transition-state theory on RPBE with r²SCAN+rVV10's prefactor gives a single Mn adatom at a close-packed step of Cu(100) (remark: the same calculation in r2SCAN+rVV10 missed its lab check on barriers) a hop frequency per pathway along the bottom of the step at 25 °C of 6.6e+07 s⁻¹, a hop frequency per pathway along the bottom of the step at 100 °C of 5.8e+08 s⁻¹, a hop frequency per pathway along the bottom of the step at 250 °C of 6.8e+09 s⁻¹ and a hop frequency per pathway along the bottom of the step at 400 °C of 2.7e+10 s⁻¹.

transition-state theory on PBEsol gives a single Rh adatom at a B-type step on Rh(111) with Zn in every other edge site (remark: the same calculation in r2SCAN+rVV10 missed its lab check on barriers; the adatom is metastable, as it's lower once it enters or rearranges the surface; the added element's arrangement is assumed) a hop frequency per pathway along the bottom of the step at 25 °C of 70 s⁻¹, a hop frequency per pathway along the bottom of the step at 100 °C of 8600 s⁻¹, a hop frequency per pathway along the bottom of the step at 250 °C of 2.1e+06 s⁻¹ and a hop frequency per pathway along the bottom of the step at 400 °C of 4.3e+07 s⁻¹.

transition-state theory on RPBE with r²SCAN+rVV10's prefactor predicts that a single Ir adatom at a B-type step on Ir(111) with Sn in every other edge site (remark: the same calculation in r2SCAN+rVV10 missed its lab check on barriers; the adatom is metastable, as it's lower once it enters or rearranges the surface; the added element's arrangement is assumed) has a hop frequency per pathway along the bottom of the step at 25 °C of 0.088 s⁻¹, a hop frequency per pathway along the bottom of the step at 100 °C of 43 s⁻¹, a hop frequency per pathway along the bottom of the step at 250 °C of 50000 s⁻¹ and a hop frequency per pathway along the bottom of the step at 400 °C of 2.5e+06 s⁻¹.

transition-state theory on PBEsol with r²SCAN+rVV10's prefactor gives a single Mo adatom at an Al-substituted close-packed step of Mo(110), with every second edge atom replaced by Al (remark: the same calculation in r2SCAN+rVV10 missed its lab check on barriers; the adatom is metastable, as it's lower once it enters or rearranges the surface; the added element's arrangement is assumed) a hop frequency per pathway along the bottom of the step at 25 °C of 0.42 s⁻¹, a hop frequency per pathway along the bottom of the step at 100 °C of 150 s⁻¹, a hop frequency per pathway along the bottom of the step at 250 °C of 120000 s⁻¹ and a hop frequency per pathway along the bottom of the step at 400 °C of 4.8e+06 s⁻¹.